Simulation summary

Pt$_2$SSe [P$\bar{4}$m2], -3% [110] uniaxial strain, lateral dimensions fixed
functional: r²SCANh
computed band gap E$_g$: 1.3 eV

intermetallic HfZr$_4$Zn$_3$ [P4/mmm]
functional: r2SCAN
remark: doubtful: it relaxed to a cell whose proportions differ from the given one's by over 8%
V/N: 20 Å³ per atom

RhZnCu4 [F-43m]
functional: LAK
density of states within about 0.2 eV of the Fermi energy: 0.471 states/eV per atom

intermetallic LaPdInGa$_2$ [F222]
functional: LDA
density of states within about 0.4 eV of the Fermi energy: 0.484 states/eV per atom